{"compound": "Zr₄O₃", "space_group": "R-3m, no. 166", "method": "GGA-PBEsol", "net magnetic moment [μB per atom]": 0.00}
{"compound": "ZrNb₂C₃", "space_group": "C2/m, no. 12", "method": "r²SCAN", "net magnetic moment [μB per atom]": 0.00}
{"compound": "LiPt₄CuZnAl", "space_group": "P4/mmm, no. 123", "method": "GGA-PBEsol", "net magnetic moment [μB per atom]": 0.00}
{"compound": "LiAl₅O₂N₄", "space_group": "Pmc2₁, no. 26", "method": "r²SCAN", "net magnetic moment [μB per atom]": 0.00}
{"compound": "Zr₁₃Pd₁₁Cu₂Pb₁₃", "space_group": "P1, no. 1", "method": "r²SCAN", "net magnetic moment [μB per atom]": 0.00}
{"compound": "Li₂NH", "space_group": "Pnma, no. 62", "method": "r²SCAN", "net magnetic moment [μB per atom]": 0.00}
{"compound": "BaIrIn₄", "space_group": "Pmma, no. 51", "method": "r²SCAN", "net magnetic moment [μB per atom]": 0.00}
{"compound": "Nd₂Ni₂Al", "space_group": "Immm, no. 71", "method": "r²SCAN", "remark": "4f moments left out", "net magnetic moment [μB per atom]": 0.00}